cesium bismuth chloride (CsBi2Cl7) (Cmmm)
functional: r²SCAN+rVV10
electron density of states mass: 0.58 m_e
effective density of conduction states at 300 K: 1.1e+19 per cm³
distance to the next conduction band: 0.54 eV
hole mass: 0.54 m_e
hole density of states mass: 0.81 m_e
effective density of valence states at 300 K: 1.8e+19 per cm³

In2NpI4Br2 (C2/m)
functional: r²SCAN+rVV10
electron density of states mass: 6.6 m_e
effective density of conduction states at 300 K: 4.3e+20 per cm³
distance to the next conduction band of its spin: 0.00 eV
distance to the conduction bottom of the other spin: 0.74 eV
hole mass: 1.3 m_e
hole density of states mass: 1.3 m_e